At the DFT-PBE level, RuCoNiGe6 (11-20) [P3m1] (8.1 Å film) shows a density of electronic states g(E) within roughly 0.2 eV on either side of the Fermi level of 0.631 states/eV per atom. At the rev-vdW-DF2 level, Cr2MoS6 [C2/m] shows a net magnetization of 0.26 μB per atom. According to DFT-PBE, the (100) surface of PrAg2Si2 [I4/mmm] (4.2 Å film) has a net magnetization of 0.46 μB per atom. According to DFT-PBEsol, the (100) surface of HInO2 [Pmn21] (9.9 Å film) has an E_vac − E_VBM of 6.54 eV.